Formula & Symmetry & Method & Result \\
\hline
Ga2 Sn1 Sr1 & Pnma & r²SCAN & DOS(E_F) (with SOC) 0.25 per eV per atom \\
Zr6ZnGa5 & Immm & r²SCAN & unscreened intraband plasma energy 4.97 eV; minimum Drude plasma frequency over polarization directions 3.96 eV; lowest plasmon energy 15.99 eV; percentage of solar radiation absorbed by an opaque slab 44 %; luminous transmittance of a 10 nm thick film 26 %; bandwidth of hyperbolic dispersion 0.00 eV \\
Au6 Ge1 Si1 Sr2 & Pmmn & r²SCAN & mean atoms-in-molecules (AIM) charge on Sr 1.50 e; mean atoms-in-molecules (AIM) charge on Au -0.73 e; mean atoms-in-molecules (AIM) charge on Ge 0.33 e; mean atoms-in-molecules (AIM) charge on Si 1.05 e \\
CuZnSi4O10 & P4/ncc & r2SCAN+U & magnetization M 0.00 Bohr magnetons per atom \\
As2 B1 Cs2 Na1 & C2/m & r2SCAN+rVV10 shifted to the HSE06 gap & calculated E_onset − E_g 0.26 eV; absorption threshold for vertical transitions at α = 10 μm⁻¹ 2.59 eV; absorption coefficient at 589 nm from direct transitions 0.00 per μm; ideal solar cell efficiency η (thickness L = 0.5 μm, direct absorption) 11.6 % \\
Ir1 Ni1 Se4 & C2/m & r2SCAN+rVV10 & bandwidth of hyperbolic dispersion 0.00 eV; average interband ε₂ between 800 and 2500 nm 32 \\
Cr1 Sb1 Se1 & P213 & r²SCAN & pressure coefficient of the band gap dE_g/dP 29.8 meV/GPa; calculated volumetric deformation potential of the energy gap -2.22 eV; calculated derivative of the smallest direct gap with respect to ln V -1.55 eV; log-log slope of magnetic moment versus volume 0.57; bulk modulus B 74.7 GPa \\
B4 Sc1 & P4/mbm & r²SCAN & C11 465 GPa; C12 100 GPa; C13 18.5 GPa; C33 449 GPa; C44 53.8 GPa; C66 96.2 GPa \\
Co1 Ga1 La1 & P21/c & r²SCAN & resistivity × MFP, worst axis 38.8 ×10⁻¹⁶ Ω m² \\
Na4AuPu3S8 & C2/m & r²SCAN & volume per atom 23.2 Å^3/atom \\
Li4Hg3Bi & I4/mmm & r²SCAN & mean Bader atomic volume of lithium 3.8 Å3; mean Bader atomic volume of mercury 33.9 Å3; mean Bader atomic volume of bismuth 41.0 Å3 \\
O8 P2 Rb1 Rh1 & C2/m & r²SCAN & E above hull 45 meV atom⁻¹; cohesive energy (E_coh) 4.83 eV per atom; mass density 3.66 g/cm^3 \\
Ba1 F8 Li2 Np1 & C2 & HSE06 & calculated minimum direct band gap 4.05 eV \\
Au1 Pt2 Sc4 & R-3m & r²SCAN & incompressibility 113 GPa \\
C4H8BF4LiO & P21/c & r2SCAN+rVV10 shifted to the HSE06 gap & absorption threshold for vertical transitions at α = 1 μm⁻¹ 8.10 eV; calculated E_onset − E_g 0.54 eV; absorption threshold for vertical transitions at α = 10 μm⁻¹ 9.82 eV; absorption coefficient at 589 nm from direct transitions 0.00 per μm; ideal solar cell efficiency η (thickness L = 0.5 μm, direct absorption) 0.0 % \\
As2 B1 Fe1 O6 & C2/c & HSE06 & calculated minimum direct band gap 3.22 eV \\
Hf2 Sc1 Ti1 Zr4 & P4/mmm & r²SCAN & electronic DOS at the Fermi energy 1.51 per eV per atom \\
CuIrTe4 & C2/m & r2SCAN+rVV10 & σ_abs/V for a small spherical nanoparticle in water at λ = 400–700 nm 15 μm²/μm³; σ_abs/V for a small spherical nanoparticle in water at λ = 700–1350 nm 3.9 μm²/μm³ \\
B4 Co5 Sr2 & Fmmm & r²SCAN & calculated E_gap 0.00 eV \\
At1 Gd3 S8 Si2 & C2/c & r²SCAN & magnetization M 0.00 Bohr magnetons per atom \\
Cl6 Cu1 Rb1 Ru1 & C2 & r2SCAN+rVV10 & magnetization M 0.22 Bohr magnetons per atom \\
Ag1 Mg1 Pd1 Zn1 & F-43m & r²SCAN & E_form -0.39 eV per atom \\
Ni2PdTe6 & P-31m & r2SCAN+rVV10 & bare plasma frequency ω_pl 4.24 eV; root-mean-square Fermi velocity 5.67 ×10⁵ m/s; figure of merit ρ_0λ 17.1 ×10⁻¹⁶ Ω m²; ħω_p,min 4.23 eV; ω_p,max 4.26 eV; resistivity–mean free path product along the best axis 16.4 ×10⁻¹⁶ Ω m² \\
As1 F6 Hg2 & C2/m & r2SCAN+rVV10 & volume per atom 15.8 Å^3/atom \\